Simulation summary

HfZrSn$_{2}$O$_{8}$ (space group Immm) by HSE (remark: doubtful: it includes the strain energy of another functional's geometry) -> ΔH$_{mix}$ relative to HfSnO$_{4}$ (Cmmm) and ZrSnO$_{4}$ (Cmmm) 0.100 meV per atom